Computed values

* CrTe5 in #10: r²SCAN+rVV10 layer exfoliation energy 23.4 meV Å⁻², exfoliation energy E_exf (dispersion term omitted) 7.95 meV Å⁻²
* hafnium tritelluride in #11: r²SCAN+rVV10 layer exfoliation energy 24.0 meV Å⁻², exfoliation energy E_exf (dispersion term omitted) 6.59 meV Å⁻²
* CrOF in #59: r²SCAN+rVV10 layer exfoliation energy 26.2 meV Å⁻²